Calculated properties

We ran PBEsol on MnTe (manganese telluride) in #194 (+2% biaxial strain in the (0001) plane, other dimensions held) and found that its magnetic moment per atom is 0.00 Bohr magnetons per atom.
We ran SCAN+rVV10 on NiRu₇ in #225 and found that its volume is 13.0 Å^3/atom.
We ran r2SCAN on V4W in R-3m and found that its unit-cell edge length a is 4.279 Å, its unit-cell edge length c is 13.08 Å, its ρ is 9.310 g/cm3, its mean distance to the closest neighbouring atom is 2.590 Å, its minimum first-shell distance around V is 2.588 Å and its longest V–neighbour distance in the first coordination sphere is 3.040 Å.
We ran r2SCAN on GaMnMoC in #164 and found that its unit-cell edge length a is 2.973 Å, its unit-cell edge length c is 12.81 Å, its ρ is 7.879 g/cm3 and its mean distance to the closest neighbouring atom is 2.206 Å.